With DFT (r2SCAN), we obtain for Cs$_5$S$_2$Cl in #19 a net magnetization of 0.00 μB/atom.
Calculations on FeScO$_2$ in #166 with r2SCAN+U yield a crystal density of 4.23 g cm⁻³, a signed distance to the hull of all other phases (positive above) of 211 meV/atom and an electronic density of states at the Fermi level N(E$_F$) of 0.06 per eV per atom.
With r2SCAN+rVV10, we obtain for TlLuO$_2$ in #166 a crystal density of 10.76 g cm⁻³, a signed distance to the hull of all other phases (positive above) of 91 meV/atom and a cohesion energy of 5.77 eV per atom.
Calculations on NiZrCl$_6$ in #148 with r2SCAN+U yield a crystal density of 3.24 g cm⁻³.